Simulation summary

Formula	Space group	Case	Theory	Result
ordered AlP$_{0.5}$Sb$_{0.5}$	P-4m2, tetragonal	-	DFT-PBEsol	lowest optical-branch frequency at the BZ center (negative for an imaginary mode) 91.31 cm⁻¹
Al2 N3 Sc1	P3m1, trigonal	-	PET-OMat-S (machine-learned potential)	lowest optical-branch frequency at the BZ center (negative for an imaginary mode) 134.4 cm⁻¹
C1b MnPtSb	-	-	DFT-PBEsol	lowest optical-branch frequency at the BZ center (negative for an imaginary mode) 170.8 cm⁻¹
Al1 As7 In6	I-4m2, tetragonal	-	SevenNet-0 (machine-learned potential)	lowest optical-branch frequency at the BZ center (negative for an imaginary mode) 28.48 cm⁻¹
Ca1 Ge1 O6 Ti2	Fm-3m, cubic	-	CHGNet 0.3.0 (machine-learned potential)	lowest optical-branch frequency at the BZ center (negative for an imaginary mode) -344.4 cm⁻¹
VS2	-	sheet, +1% biaxial strain in its plane	PBEsol+U	lowest optical-branch frequency at the BZ center (negative for an imaginary mode) 209.3 cm⁻¹
palladium ditelluride (PdTe$_{2}$)	Pa-3, cubic	at 1 gigapascals	MACE-MPA-0 (machine-learned potential)	lowest optical-branch frequency at the BZ center (negative for an imaginary mode) 41.66 cm⁻¹
CsRbMgSe2	P-4m2	-	DFT-PBEsol	lowest optical-branch frequency at the BZ center (negative for an imaginary mode) 46.32 cm⁻¹; mean high-frequency relative permittivity 4.675; orientationally averaged refractive index in the long-wavelength limit 2.162
TiSi2O6	C2	-	DFT-PBEsol	lowest optical-branch frequency at the BZ center (negative for an imaginary mode) 75.02 cm⁻¹; mean high-frequency relative permittivity 2.885; orientationally averaged refractive index in the long-wavelength limit 1.699
Mn1 N1 Ti1	I-4m2, tetragonal	-	MACE-MPA-0 (machine-learned potential)	lowest optical-branch frequency at the BZ center (negative for an imaginary mode) 140.5 cm⁻¹
ordered Sc$_{0.75}$Al$_{0.25}$N	Cmmm, orthorhombic	-	PET-OMAD-S (machine-learned potential)	lowest optical-branch frequency at the BZ center (negative for an imaginary mode) 180.4 cm⁻¹
cubic potassium bismuthide	-	-	optB88-vdW	lowest optical-branch frequency at the BZ center (negative for an imaginary mode) 58.94 cm⁻¹